Crystal, Symmetry, System, Functional, Result
SnPt2S3Se3, "P3m1, #156", -0.75% axial strain in the [11-20] direction, r²SCAN+D3(BJ), a-axis length 3.662 Å; length of lattice vector c 16.54 Å; calculated density 7.312 g/cm^3; mean distance to the closest neighbouring atom 2.505 Å; shortest center-to-vertex distance in the Sn coordination polyhedron 2.662 Å; d_max from Sn to its first coordination shell 2.672 Å
Rb2K4Ni2O5, "P42/mnm, #136", -, PBE+U, a-axis length 6.741 Å; length of lattice vector c 11.86 Å
HfPtS4, "P2/m, #10", biaxially strained by -2% in the (100) plane, PBE+D3(BJ), a-axis length 5.719 Å; unit cell dimension b 3.524 Å; length of lattice vector c 5.764 Å; calculated density 7.179 g/cm^3; mean distance to the closest neighbouring atom 2.438 Å; shortest center-to-vertex distance in the S coordination polyhedron 2.410 Å
SnGe2SiO8, Pmmm, -1.5% biaxial strain in the (001) plane, PBE, a-axis length 2.899 Å; unit cell dimension b 6.272 Å; length of lattice vector c 6.454 Å; calculated density 5.943 g/cm^3; mean distance to the closest neighbouring atom 1.868 Å; shortest center-to-vertex distance in the O coordination polyhedron 1.812 Å